Calculations on the (11-20) surface of SrCuAs (space group No. 194) (4.2 Å thick) with LDA yield an electron affinity (EA) of 2.93 eV.
With r²SCAN, we obtain for TiRu2NiAl2 (space group No. 99) a lattice parameter along the a axis of 3.025 Å, a unit cell dimension c of 8.719 Å, a ρ of 7.546 g/cm3, an average nearest-neighbor distance of 2.563 Å and a mean separation ⟨d⟩ between aluminum and its 14 closest neighbors of 2.757 Å.
Calculations on a neutral Te interstitial in Cu6NbWTe8 (space group P-4m2) (32-atom cell, from the pure elements) with PET-OMAD-S (machine-learned potential) yield an E_f of 2.26 eV.
Calculations on a substitutional iodine impurity at the sulfur site (I_S) (site 3 of 3) in ordered Mg0.25Cd0.75S0.75Se0.25 (space group No. 6) (1-in-12 replacement) with r²SCAN yield a calculated widest DOS gap near the Fermi level E_F of 1.682 eV and a calculated HOMO-LUMO gap of 0.000 eV.
Calculations on BeCdSe2 (space group No. 122) with HSE06 yield a calculated widest DOS gap near the Fermi level E_F of 2.780 eV and a calculated HOMO-LUMO gap of 2.780 eV.
With r2SCAN+SOC, we obtain for the (001) surface of Ta10Nb (space group C2/m) (21.3 Å film) a WF of 3.75 eV.
With HISS, we obtain for a (001) film of ThN (about 13 Å thick, with Sc for the outermost Th) a DOS within ~0.2 eV of E_F of 0.142 states/eV per atom.
With r²SCAN, we obtain for the (100) surface of CaZrP (space group No. 129) (10.2 Å thick) a DOS within ~0.2 eV of E_F of 0.563 states/eV per atom.
With PBEsol, we obtain for the (100) surface of CaRh2GeP (space group No. 107) (4.0 Å thick) a calculated band gap of 0.00 eV.
With revPBE0, we obtain for Si substituting for Ga (next to 1 In and 3 Se) in In4Ga2TeSe5 (space group P3m1) (1 in 6) (remark: doubtful) a total magnetization of the cell of 0.500 Bohr magnetons and a maximum local spin moment of 0.059 Bohr magnetons.
Calculations on the (10-10) surface of TiCu2Al (space group No. 194) (10.6 Å thick) with HSE06 yield a calculated band gap of 0.00 eV.
Calculations on In substituting for Al in V3Al (space group Pm-3n) (25% In) with HSE06 yield a DOS within ~0.4 eV of E_F of 0.901 states/eV per atom.
With PBEsol, we obtain for a substitutional indium impurity at the aluminum site (In_Al) in Ca2PdAl3 (space group No. 166) (1-in-12 replacement) a DOS within ~0.4 eV of E_F of 0.487 states/eV per atom.
With r²SCAN, we obtain for NbVO5 (space group No. 2) a formation energy from the elements of -2.70 eV per atom.
With HSE06, we obtain for the (0001) surface of 9R Li (22.3 Å thick) (remark: doubtful: it includes the strain energy of another functional's geometry) a surface energy per unit area of 0.49 J/m^2.
Calculations on a neutral missing arsenic atom (v_As) (site 1 of 2) in Al4NAs3 (space group No. 5) (48 atoms/cell) with LDA yield a DOS within ~0.4 eV of E_F of 0.093 states/eV per atom.